First-principles data

formula  space group  system  method  remark  formation energy [eV]
RhCu<sub>2</sub>Se<sub>4</sub>  P2/m  neutral Se vacancy (V<sub>Se</sub>) (next to 2 Cu and 2 Rh), 28-atom cell, μ<sub>i</sub> = μ<sub>i</sub>(pure element)  PET-OMat-S (machine-learned potential)  -  1.74
Ga<sub>2</sub>CuPtCa  I-4m2  neutral Cu vacancy (V<sub>Cu</sub>), 25-atom cell, μ<sub>i</sub> = μ<sub>i</sub>(pure element)  r²SCAN  -  0.22
Pb<sub>2</sub>SrO<sub>2</sub>Cl<sub>2</sub>  C2/m  neutral O vacancy (V<sub>O</sub>), 28-atom cell, μ<sub>i</sub> = μ<sub>i</sub>(pure element)  r²SCAN  doubtful: it includes the strain energy of another functional's geometry  4.04
Zn<sub>6</sub>Ca<sub>2</sub>Si<sub>3</sub>  P31m  neutral Zn vacancy (V<sub>Zn</sub>) (4-fold site), 33-atom cell, μ<sub>i</sub> = μ<sub>i</sub>(pure element)  PBEsol  -  1.31
Ga<sub>3</sub>AuNi<sub>4</sub>  P4/mmm  neutral Au-on-Ga antisite defect (Au<sub>Ga</sub>) (site 1 of 3), 32-atom cell, μ<sub>i</sub> = μ<sub>i</sub>(pure element)  HSE06  doubtful: it includes the strain energy of another functional's geometry  1.20
NiIrGe<sub>2</sub>  Pmc2<sub>1</sub>  neutral Ge vacancy (V<sub>Ge</sub>) (next to 2 Ge, 4 Ir and 2 Ni), 32-atom cell, μ<sub>i</sub> = μ<sub>i</sub>(pure element)  PBEsol  -  3.00
AlGaS<sub>3</sub>  P1  neutral interstitial Al (Al<sub>i</sub>), 30-atom cell, μ<sub>i</sub> = μ<sub>i</sub>(pure element)  SCAN  doubtful: it includes the strain energy of another functional's geometry  1.00
Au<sub>4</sub>VSc  P4/mmm  neutral Au-on-Sc antisite defect (Au<sub>Sc</sub>), 24-atom cell, μ<sub>i</sub> = μ<sub>i</sub>(pure element)  PBEsol  -  2.98
Al<sub>2</sub>IrO<sub>6</sub>  P4<sub>2</sub>/mnm  neutral O vacancy (V<sub>O</sub>) (site 2 of 2), 36-atom cell, μ<sub>i</sub> = μ<sub>i</sub>(pure element)  SCAN  doubtful: it includes the strain energy of another functional's geometry  2.59
SrZr2Pt2  I4/mmm  neutral Pt interstitial, 25-atom cell, from the pure elements  PET-MAD-S 1.6 (machine-learned potential)  -  -0.71
Zn<sub>2</sub>Mg<sub>5</sub>Sr  Immm  neutral Mg vacancy (V<sub>Mg</sub>) (10-fold site), 24-atom cell, μ<sub>i</sub> = μ<sub>i</sub>(pure element)  PET-MAD-S 1.6 (machine-learned potential)  -  1.00
GaZr<sub>4</sub>C<sub>3</sub>  P6<sub>3</sub>/mmc  neutral C vacancy (V<sub>C</sub>) (site 1 of 2), 48-atom cell, μ<sub>i</sub> = μ<sub>i</sub>(pure element)  SevenNet-0 (machine-learned potential)  -  1.52
IrMn<sub>8</sub>Nb<sub>3</sub>  P3m1  neutral Nb-on-Mn antisite defect (Nb<sub>Mn</sub>) (site 1 of 4), 36-atom cell, μ<sub>i</sub> = μ<sub>i</sub>(pure element)  r²SCAN+rVV10  -  0.97
Al<sub>3</sub>Ga<sub>4</sub>As<sub>7</sub>  R3  neutral interstitial Al (Al<sub>i</sub>), 42-atom cell, μ<sub>i</sub> = μ<sub>i</sub>(pure element)  PET-OMat-S (machine-learned potential)  -  2.81
Zr2Sn2S7Se  Pm  neutral S vacancy (site 5 of 5), 24-atom cell, from the pure elements  HSE06+D3(BJ)  doubtful: it includes the strain energy of another functional's geometry  1.87
InGa3N2As2  Pm  neutral Ga vacancy (site 1 of 3), 32-atom cell, from the pure elements  r²SCAN  -  2.05